DFT results

When monoclinic NbPt₂Te₆ in C2/m is calculated with LDA, the density of states within about 0.2 eV of the Fermi level is 0.738 states/eV per atom. When Sr2Hg4TlIn in R-3m (-3.6% uniaxial strain along [0001], other dimensions held) is calculated with LDA, the density of states within about 0.2 eV of the Fermi level is 0.444 states/eV per atom. We ran PBE on monoclinic TiPt₂NiSi₄ in Pm (+1.5% [010] uniaxial strain) and found that its density of states within about 0.2 eV of the Fermi level is 0.566 states/eV per atom, its energy relative to the unstrained cell is 1.071 meV/atom and its uniaxial stress, positive in tension is 1.487 GPa. We ran revPBE on a 2D sheet of TiSe₂ (titanium diselenide) and found that its density of states within about 0.2 eV of the Fermi level is 0.254 states/eV per atom. We ran TPSS on RuSi in P63/mmc and found that its density of states within about 0.2 eV of the Fermi level is 0.300 states/eV per atom, its mean Fermi velocity is 4.547 10⁵ m/s and its energy relative to the P213 structure is 768.3 meV/atom. When hexagonal close-packed aluminum is calculated with WC, the density of states within about 0.2 eV of the Fermi level is 0.425 states/eV per atom and the mean Fermi velocity is 14.67 10⁵ m/s. When Mo5As4 in I4/m (+3.38% shear strain between [100] and [001]) is calculated with PBEsol, the density of states within about 0.2 eV of the Fermi level is 0.472 states/eV per atom, the energy relative to the unstrained cell is 6.261 meV/atom and the shear stress is 3.579 GPa. We ran LDA on Ca2GaSb in Amm2 and found that its density of states within about 0.2 eV of the Fermi level is 0.649 states/eV per atom and its mean Fermi velocity is 3.489 10⁵ m/s. When PdAs2 in I4/mmm (+1.2% biaxial strain in the (001) plane) is calculated with PBE+D3(BJ), the density of states within about 0.2 eV of the Fermi level is 0.408 states/eV per atom, the mean Fermi velocity is 7.978 10⁵ m/s, the energy relative to the unstrained cell is 2.015 meV/atom and the mean in-plane stress, positive in tension is 1.558 GPa. When trigonal CdSnSb₂ in P3m1 (+2% [0001] uniaxial strain) is calculated with r²SCAN, the density of states within about 0.2 eV of the Fermi level is 0.236 states/eV per atom, the energy relative to the unstrained cell is 2.542 meV/atom and the uniaxial stress, positive in tension is 1.226 GPa. We ran PBE on δ-titanium hydride ((110)-plane biaxial strain: -0.75%) and found that its density of states within about 0.2 eV of the Fermi level is 0.554 states/eV per atom, its mean Fermi velocity is 1.930 10⁵ m/s, its energy relative to the unstrained cell is -0.371 meV/atom and its mean in-plane stress, positive in tension is 0.310 GPa. We ran r²SCAN on cubic PtCuNi in F-43m and found that its density of states within about 0.2 eV of the Fermi level is 1.032 states/eV per atom, its mean Fermi velocity is 2.320 10⁵ m/s, its spin polarisation near the Fermi level is -74.21 % and its largest spin moment on one atom is 0.916 μB. We ran LDA on monoclinic VSnS₄ in C2/m (+2.4% [001] uniaxial strain) and found that its density of states within about 0.2 eV of the Fermi level is 0.571 states/eV per atom, its spin polarisation near the Fermi level is 5.73 %, its largest spin moment on one atom is 0.144 μB, its energy relative to the unstrained cell is 4.388 meV/atom and its uniaxial stress, positive in tension is 3.023 GPa. We ran PBE on orthorhombic HfTiSi₄ in Amm2 (-1% [001] uniaxial strain) and found that its density of states within about 0.2 eV of the Fermi level is 0.226 states/eV per atom. When orthorhombic CoNiGeSi in Pmn2₁ (using the PdNiGeSi cell parameters) is calculated with LDA, the density of states within about 0.2 eV of the Fermi level is 0.428 states/eV per atom. When hexagonal ZrN (zirconium nitride) in P6₃/mmc (under biaxial strain of -4.5% in the (0001) plane, other dimensions fixed) is calculated with PBE, the density of states within about 0.2 eV of the Fermi level is 0.287 states/eV per atom, the energy relative to the unstrained cell is 103.4 meV/atom and the mean in-plane stress, positive in tension is -33.06 GPa.